{"compound": "Li2Ca6Tl", "space_group": "P-62m", "method": "r²SCAN", "remark": "the magnetic order is undecided", "magnetization M [μ_B/atom]": 0.09}
{"compound": "Ca2MnPt2", "space_group": "Immm", "method": "r²SCAN", "magnetization M [μ_B/atom]": 0.00}
{"compound": "ThOTe", "space_group": "P4/nmm", "method": "r²SCAN", "magnetization M [μ_B/atom]": 0.00}
{"compound": "TiNb3", "space_group": "P4/mmm", "method": "r²SCAN", "magnetization M [μ_B/atom]": 0.00}